First-principles data

## lone iridium adatom on monolayer MoTe₂, prior to any reaction with the substrate
DFT-PBEsol results
remark: the same calculation in r2SCAN+rVV10 missed its lab check
binding energy against the free atom (positive if bound): 4.26 eV

## single Rh adatom on α-cristobalite SiO2(101) with 4.9 Cl per nm², prior to any reaction with the substrate
HSE06+D3(BJ)//r2SCAN+rVV10 results
remark: the same calculation in r2SCAN+rVV10 missed its lab check; rests on an intact structure that is metastable against reacting with the surface
binding energy against the free atom (positive if bound): 1.23 eV